First-principles data

strontium platinum nitride (Sr8PtN4) in R-3m was studied in r2SCAN+rVV10, where its average Sr Bader charge equals 1.22 e, its average Pt Bader charge equals -1.91 e and its average N Bader charge equals -1.97 e.